Calculated properties

Compound & System & Theory & Remark & Result \\
\hline
ethylenediamine-mediated hydrolysis of the Si–O linkage in the SiO$_2$ model compound SiF$_3$-OSi(OH)$_3$ under aqueous conditions & associative pathway, 3 additional explicit waters, etchant concentration 1 mol/L & ωB97M-V/C-PCM//B3LYP-D4 & this method missed its lab check; the change with temperature is unreliable & log10 of the pseudo-first-order Eyring rate constant per bond in s⁻¹ at 80 °C and 1 mol/L etchant 6.7 \\
the aqueous cleavage of the Si-O bond of Si(CH2SiH3)(OH)2-OSiH3 (a cluster model of a low-k film or a silane's monolayer) by acid hydrolysis with H3O⁺ & 3 further explicit waters, etchant at 1 mol/L, associative path & ωB97M-V/C-PCM//B3LYP-D4 & this method missed its lab check; the change with temperature is unreliable; probably too high, as the hydronium must stay beside the bond & log10 of the pseudo-first-order Eyring rate constant per bond in s⁻¹ at 80 °C and 1 mol/L etchant -3.5; log10 of the pseudo-first-order Eyring rate constant per bond in s⁻¹ at 160 °C and 1 mol/L etchant -2.3 \\
aqueous cleavage of the Si-O bond of C6H18O3Si3 (SMILES C[Si]1(C)O[Si](C)(C)[O:2][Si:1](C)(C)O1, between its mapped atoms) by water & pure water, 3 explicit water molecules added, direct reaction, no adduct formed & LC-ωPBE-D3(BJ)/SMD//B3LYP-D4 & this method missed its lab check; the change with temperature is unreliable & lg(k/s⁻¹) per bond from Eyring theory in pure H2O at 80 °C -9.6; lg(k/s⁻¹) per bond from Eyring theory in pure H2O at 160 °C -7.3 \\
reaction of aqueous OH⁻ with Si(SiH$_3$)$_3$-F (a cluster model of Si after halogen etching) that breaks the Si-F bond & associative pathway, 3 additional explicit waters, etchant concentration 1 mol/L & DLPNO-CCSD(T)/CBS//B3LYP-D4 plus ωB97M-V/SMD solvation & this method missed its lab check; the change with temperature is unreliable; rough, as its top isn't a saddle & log10 of the pseudo-first-order Eyring rate constant per bond in s⁻¹ at 80 °C and 1 mol/L etchant 7.3 \\
acidic hydrolysis of Ge(OH)$_2$F-OSiH$_3$ (model cluster for the oxide of SiGe) at its Ge–O bond using H$_3$O⁺ in aqueous medium & associative pathway, 3 additional explicit waters, etchant concentration 1 mol/L & LC-ωPBE-D3(BJ)/SMD//B3LYP-D4 & this method missed its lab check; the change with temperature is unreliable; probably too high, as the hydronium must stay beside the bond & log10 of the pseudo-first-order Eyring rate constant per bond in s⁻¹ at 80 °C and 1 mol/L etchant 2.6; log10 of the pseudo-first-order Eyring rate constant per bond in s⁻¹ at 160 °C and 1 mol/L etchant 2.5 \\
Si-Br bond scission by HF in the halogen-etched Si model cluster Si(SiH$_3$)$_3$-Br in water & associative pathway, 3 additional explicit waters, etchant concentration 1 mol/L & PBE0-D3(BJ)/SMD//B3LYP-D4 & this method missed its lab check; the change with temperature is unreliable; rough, as its top isn't a saddle & log10 of the pseudo-first-order Eyring rate constant per bond in s⁻¹ at 80 °C and 1 mol/L etchant 4.5 \\
Ga(OH)$_2$(H$_2$O)-NHGa(OH)$_2$(H$_2$O) + HF$_2$⁻ + NH$_4$⁺ reaction (aqueous, Ga-N cleavage, GaN cluster model) & reactants plus 3 explicit H2O, preformed etchant complex conc. 1 M, incoming group attaches to the metal first & ωB97M-V/C-PCM//B3LYP-D4 & this method missed its lab check; the change with temperature is unreliable; the metal has fewer neighbors than in many solids, so may react far more easily than its film; the metal may hold too few waters; ωB97M-V's barriers on metals are below measured ones; forms with a further bridge, which can be much lower, were left out & log10 of the pseudo-first-order Eyring rate constant per bond in s⁻¹ at 80 °C and 1 mol/L preassociated etchant 4.5 \\
aqueous cleavage of the Si-C bond of Si(OH)3-C≡CH (a cluster model of a low-k film, as made or after a plasma) by OH⁻ & associative pathway, 3 additional explicit waters, etchant concentration 1 mol/L & LC-ωPBE-D3(BJ)/SMD//B3LYP-D4 & this method missed its lab check; the change with temperature is unreliable & log10 of the pseudo-first-order Eyring rate constant per bond in s⁻¹ at 80 °C and 1 mol/L etchant 4.1 \\
HCl-mediated Ga–O bond scission in the Ga$_2$O$_3$ model cluster Ga(OH)$_2$(H$_2$O)-OGa(OH)$_2$(H$_2$O) in water & reactants plus 3 explicit H2O, preformed etchant complex conc. 1 M, incoming group attaches to the metal first & ωB97M-V/C-PCM//B3LYP-D4 & this method missed its lab check; the change with temperature is unreliable; the metal has fewer neighbors than in many solids, so may react far more easily than its film; the metal may hold too few waters; ωB97M-V's barriers on metals are below measured ones; forms with a further bridge, which can be much lower, were left out & log10 of the pseudo-first-order Eyring rate constant per bond in s⁻¹ at 80 °C and 1 mol/L preassociated etchant 8.5 \\
rupture of the Si–O linkage of Si(OH)$_3$-OSiH$_3$ (a molecular model of SiO$_2$) on attack by HF together with CH3COOH in water & 1 M pre-complexed etchant, +3 explicit H2O, associative route & r2SCAN-D4/SMD//B3LYP-D4 & this method missed its lab check; the change with temperature is unreliable & log10 of the pseudo-first-order Eyring rate constant per bond in s⁻¹ at 80 °C and 1 mol/L preassociated etchant 5.5 \\
aqueous-phase scission of the silicon–nitrogen bond in Si(OH)$_3$-NHBH$_2$ (a molecular model for SiBN) by the OH⁻ ion & associative pathway, 3 additional explicit waters, etchant concentration 1 mol/L & r2SCAN-D4/SMD//B3LYP-D4 & this method missed its lab check; the change with temperature is unreliable; ωB97M-V's Si-N barriers are far below those from measured etch rates & log10 of the pseudo-first-order Eyring rate constant per bond in s⁻¹ at 80 °C and 1 mol/L etchant 1.9 \\
HF-mediated Si–Ge bond scission in the SiGe model cluster Si(GeH$_3$)$_2$F-GeH$_3$ in water & associative pathway, 3 additional explicit waters, etchant concentration 1 mol/L & r2SCAN-D4/SMD//B3LYP-D4 & this method missed its lab check; the change with temperature is unreliable; ωB97M-V's barriers for Ge and SiGe are far above those from measured etch rates & log10 of the pseudo-first-order Eyring rate constant per bond in s⁻¹ at 80 °C and 1 mol/L etchant 0.2 \\
the aqueous cleavage of the Si-O bond of SiF3-OSi(OH)3 (a cluster model of SiO2) by H2PO4⁻ & 3 further explicit waters, etchant at 1 mol/L, associative path & LC-ωPBE-D3(BJ)/SMD//B3LYP-D4 & this method missed its lab check; the change with temperature is unreliable & log10 of the pseudo-first-order Eyring rate constant per bond in s⁻¹ at 80 °C and 1 mol/L etchant 7.3; log10 of the pseudo-first-order Eyring rate constant per bond in s⁻¹ at 160 °C and 1 mol/L etchant 8.3 \\
Si–N bond cleavage by F⁻ in the silicon nitride cluster model Si(NH$_2$)$_3$-N(SiH$_3$)$_2$ in aqueous solution & associative pathway, 3 additional explicit waters, etchant concentration 1 mol/L & PBE0-D3(BJ)/SMD//B3LYP-D4 & this method missed its lab check; the change with temperature is unreliable; ωB97M-V's Si-N barriers are far below those from measured etch rates & log10 of the pseudo-first-order Eyring rate constant per bond in s⁻¹ at 80 °C and 1 mol/L etchant -1.2 \\
breaking of the Ge-Si bond in a cluster model of SiGe, GeH$_3$-SiH$_3$, on reaction with F⁻ in the aqueous phase & direct mechanism with no adduct intermediate, 3 additional explicit waters, etchant concentration 1 mol/L & DLPNO-CCSD(T)/CBS//B3LYP-D4 plus ωB97M-V/SMD solvation & this method missed its lab check; the change with temperature is unreliable; ωB97M-V's barriers for Ge and SiGe are far above those from measured etch rates & log10 of the pseudo-first-order Eyring rate constant per bond in s⁻¹ at 80 °C and 1 mol/L etchant -15.4 \\
Si–Ge bond oxidation in SiH$_2$F-GeH$_3$ (SiGe cluster model) by aqueous H$_2$O$_2$ & explicit solvation by 3 extra waters, 1 molar etchant, oxidation in more than one elementary step & PBE0-D3(BJ)/SMD//B3LYP-D4 & this method missed its lab check; the change with temperature is unreliable; ωB97M-V's barriers for Ge and SiGe are far above those from measured etch rates & log10 of the pseudo-first-order Eyring rate constant per bond in s⁻¹ at 80 °C and 1 mol/L etchant 1.4 \\
aqueous-phase scission of the indium–nitrogen bond in In(OH)$_2$(H$_2$O)-NHIn(OH)$_2$(H$_2$O) (a molecular model for InN) by the HF$_2$⁻ ion & 3 additional explicit H₂O, etchant at 1 mol L⁻¹, path starting with binding of the new group at the metal center & r2SCAN-D4/SMD//B3LYP-D4 & this method missed its lab check; the change with temperature is unreliable; the metal has fewer neighbors than in many solids, so may react far more easily than its film; the metal may hold too few waters; ωB97M-V's barriers on metals are below measured ones; forms with a further bridge, which can be much lower, were left out & log10 of the pseudo-first-order Eyring rate constant per bond in s⁻¹ at 80 °C and 1 mol/L etchant 2.3 \\
Si–O bond-breaking reaction of H$_3$PO$_4$ with the aluminum silicate cluster Si(OH)$_3$-OAl(OH)$_2$(H$_2$O) in water & associative pathway, 3 additional explicit waters, etchant concentration 1 mol/L & LC-ωPBE-D3(BJ)/SMD//B3LYP-D4 & this method missed its lab check; the change with temperature is unreliable; the metal has fewer neighbors than in many solids, so may react far more easily than its film; the metal may hold too few waters; forms with a further bridge, which can be much lower, were left out & log10 of the pseudo-first-order Eyring rate constant per bond in s⁻¹ at 80 °C and 1 mol/L etchant 4.8; log10 of the pseudo-first-order Eyring rate constant per bond in s⁻¹ at 160 °C and 1 mol/L etchant 4.0 \\
the aqueous oxidation of the Si-C bond of Si(OH)3-CH3 (a cluster model of a low-k organosilicate) by H2O2 & 3 further explicit waters, etchant at 1 mol/L, multistep oxidation & DLPNO-CCSD(T)/CBS//B3LYP-D4 plus ωB97M-V/SMD solvation & this method missed its lab check; the change with temperature is unreliable & log10 of the pseudo-first-order Eyring rate constant per bond in s⁻¹ at 80 °C and 1 mol/L etchant -14.0 \\
aqueous cleavage of the Si-O bond of Si(CH=CH2)(OH)2-OSiH3 (a cluster model of a low-k film or a silane's monolayer) by F⁻ & associative pathway, 3 additional explicit waters, etchant concentration 1 mol/L & DLPNO-CCSD(T)/CBS//B3LYP-D4 plus ωB97M-V/SMD solvation & this method missed its lab check; the change with temperature is unreliable & log10 of the pseudo-first-order Eyring rate constant per bond in s⁻¹ at 80 °C and 1 mol/L etchant 1.7 \\
cleavage of the Si–H bond in the SiH(GeH$_3$)$_2$–H cluster model of SiGe by HF$_2$⁻ in aqueous solution & associative pathway, 3 additional explicit waters, etchant concentration 1 mol/L & LC-ωPBE-D3(BJ)/SMD//B3LYP-D4 & this method missed its lab check; the change with temperature is unreliable & log10 of the pseudo-first-order Eyring rate constant per bond in s⁻¹ at 80 °C and 1 mol/L etchant -1.2 \\
the aqueous cleavage of the Si-N bond of Si(OSi(OH)3)(OH)2-NHSiH3 (a cluster model of nitride with silica on it) by water & 3 further explicit waters, in pure water, associative path & LC-ωPBE-D3(BJ)/SMD//B3LYP-D4 & this method missed its lab check; the change with temperature is unreliable; ωB97M-V's Si-N barriers are far below those from measured etch rates & lg(k/s⁻¹) per bond from Eyring theory in pure H2O at 80 °C -0.1; lg(k/s⁻¹) per bond from Eyring theory in pure H2O at 160 °C 0.5 \\
the aqueous cleavage of the Ge-H bond of Ge(GeH3)(OH)2-H (a cluster model of germanium) by water & 3 further explicit waters, in pure water, associative path & PBE0-D3(BJ)/SMD//B3LYP-D4 & this method missed its lab check; the change with temperature is unreliable; ωB97M-V's barriers for Ge and SiGe are far above those from measured etch rates & lg(k/s⁻¹) per bond from Eyring theory in pure H2O at 80 °C -8.4; lg(k/s⁻¹) per bond from Eyring theory in pure H2O at 160 °C -6.1 \\
bond-breaking attack by aqueous HF$_2$⁻, with NH$_4$⁺ present, on the Si–O bond of the low-k SiOCH model cluster Si(CH$_3$)$_3$–OSiH$_3$ & microsolvated by 3 additional H2O, c(preassociated etchant) = 1 mol/L, direct path without an adduct & LC-ωPBE-D3(BJ)/SMD//B3LYP-D4 & this method missed its lab check; the change with temperature is unreliable & log10 of the pseudo-first-order Eyring rate constant per bond in s⁻¹ at 80 °C and 1 mol/L preassociated etchant 0.0 \\